Calculated properties

An ordered monolayer of the alcohol C4H10O (R-OH → RO* + H*, R = butyl, H* on a surface anion) on pristine (110) surface of rutile TiO2 was studied in rev-vdW-DF2 (remark: not checked against measurements; sensitive to the slab's thickness; a small difference, which magnifies errors; at one density or more, not every molecule is bonded to the surface; at one density or more, protons moved, so the layer isn't quite the equation's product), where its incremental reaction energy per added molecule (3.49 → 5.23 nm⁻², negative if exothermic) equals -0.5 eV. The reaction O-H* + InCp → O-In* + CpH (first ligand exchange) on hydroxylated monoclinic HfO2(-111), with 2.3 terminal OH and 2.3 bridging OH per nm² (1.31 nm² cell) was studied in r2SCAN+rVV10 (remark: not checked against measurements), where its E(pre-reaction complex) − E(surface) − E(gas-phase reactant) equals -0.88 eV and its net energy change from isolated reactants to isolated products at the most favorable site examined equals -0.11 eV. The etch step (*Ge)2(*GeH)Ge(CH3) + H2O(g) → (*Ge)2Ge(CH3)(OH) + *GeH2 (H2O breaking the Ge-Ge dimer bond) on hydrogen-passivated Ge(100)-2×1 surface with one hydrogen atom on each dimer atom (computational cell spanning 1.28 nm² in the surface plane) was studied in transition-state theory on rev-vdW-DF2//r2SCAN+rVV10 (remark: r2SCAN+rVV10 missed its lab check on barriers), where its decadic logarithm of the barrier-crossing frequency per vacant site in s⁻¹ from the gas at 1 Torr and 25 °C equals -15.6, its decadic logarithm of the barrier-crossing frequency per vacant site in s⁻¹ from the gas at 1 Torr and 250 °C equals -7.8, its decadic logarithm of the barrier-crossing frequency per vacant site in s⁻¹ from the gas at 1 Torr and 600 °C equals -3.6, its log10 of the forward rate constant (s⁻¹) at 25 °C, starting from the adsorbed reactant equals -9.5 and its log10 of the forward rate constant (s⁻¹) at 250 °C, starting from the adsorbed reactant equals -0.7. Within r²SCAN, diffusion of the interstitial H along the coincidence interface of RuAl(110) with O-terminated α-quartz SiO2(0001) (matched at 10:6 surface cells, rotated by 0°, SiO2 strained by 1.1% and -1%) (remark: this method missed its lab check; an idealized interface; some host atoms leave their sites in the lowest form; the host has moments that may be an artifact; not relaxed in its magnetic state; the interface was relaxed in a higher electronic state) is found to have a migration barrier along [001] of 1.23 eV, a migration barrier along [1-10] of 1.02 eV, a lowest activation energy for migration along the boundary minus that in the bulk of 0.83 eV and a migration barrier in the easiest direction minus the bulk's, plus the segregation energy of -0.34 eV. Within binary-encounter-Bethe (BEB) theory on G0W0 levels//ωB97X-D3(BJ), gaseous GaCl(OiPr) (name: chloro(isopropoxo)gallium) (remark: not checked against measurements) is found to have a ⟨σ_ion v⟩ for Maxwellian electrons at kT_e = 2 eV of 3.8e-16 m³/s, a ⟨σ_ion v⟩ for Maxwellian electrons at kT_e = 3 eV of 3.2e-15 m³/s, a ⟨σ_ion v⟩ for Maxwellian electrons at kT_e = 5 eV of 2.1e-14 m³/s and a ⟨σ_ion v⟩ for Maxwellian electrons at kT_e = 10 eV of 1.1e-13 m³/s. A nearest-neighbor Ti_Hf–C_O pair in ordered Hf0.5Zr0.5O2 (Pc) (polar orthorhombic phase, Hf and Zr in alternate (001) planes, charge +1, spin 1/2, on the O site with 2 Hf and 1 Zr at a mean 2.11 Å, about C1 symmetry, nucleus: Ti with 6 O at 1.96 to 2.33 Å and 1 C at 2.02 Å, part of the defect, 2.02 Å from the atom with the most spin) was studied in PBEsol on HSE06 geometries (remark: not checked against measurements; this charge is never the stable one), where its nuclear quadrupole coupling constant C_Q of ⁴⁷Ti equals -52.1 MHz. SiH3Cl on Si-terminated tetragonal WSi2(112) at an initial Si adatom coverage of 9.6 × 10¹⁴ cm⁻² (1.24 nm² of surface per periodic cell) was studied in optB88-vdW//rev-vdW-DF2 (remark: the same calculation in rev-vdW-DF2 missed its lab check on clean surfaces), where its adsorption energy E_ads (negative = bound) equals -0.64 eV and its adsorption energy relative to that on the clean surface (positive = destabilized) equals -0.25 eV. Within PBEsol on HSE06 geometries, a nearest-neighbor H_i–La_Hf pair in hafnon (HfSiO4) (charge -1, spin 1/2, about C1 symmetry, nucleus: H with 2 Si at 1.87 to 2.05 Å, 4 O at 1.91 to 2.14 Å and 1 La at 2.62 Å, part of the defect and with the most spin) (remark: this charge is never the stable one) is found to have a ¹H Fermi contact coupling of 1070 MHz, a ¹H anisotropic hyperfine constant b (A∥ = a + 2b) of 3.97 MHz and a spin density integrated over the atom's Voronoi cell of 0.543 electrons. Within DD-RSH-CAM, P on O's site in wurtzite ZnO (P63mc) (remark: the host's gap may be too wide; this method missed its lab check) is found to have a charge-state transition level (5+/3+) referenced to the VBM of 2.53 eV, a charge-state transition level (5+/3+) under the CBM of 1.41 eV, a charge-state transition level (3+/0) referenced to the VBM of 2.74 eV and a charge-state transition level (3+/0) under the CBM of 1.20 eV. A freestanding (100) thin film (t = 0.69 nm) of NbAs (I4_1md) (slab of 4 atomic layers, ordered Cl adlayer (2.4 atoms/nm²) on the top surface) was studied in r²SCAN (remark: this method missed its lab check on elements' work functions), where its average work function of the top and bottom surfaces equals 4.57 eV. rs-Al0.67Sc0.33N with 8.33 cation% Ca and 8.33 cation% Si (zero pressure, one Al24Sc16Si4Ca4N48 SQS) was studied in HSE06 on r2SCAN+rVV10 geometries (remark: not checked against measurements), where its ΔE_v relative to wurtzite (anion alignment) equals 0.96 eV and its lowest unoccupied level relative to that of the wurtzite phase, aligned at the anions equals -0.65 eV. NH2NH on Cl/Ir(111) at an Cl precoverage of 7.8 atoms/nm² (1.03 nm² of surface per periodic cell) was studied in RPBE//rev-vdW-DF2 (remark: the same calculation in rev-vdW-DF2 missed its lab check on clean surfaces; the search may have missed a lower arrangement of the layer), where its E_f (vs. NH3(g), H2(g)) equals 1.94 eV and its adsorption energy relative to that on the clean surface (positive = destabilized) equals 0.53 eV.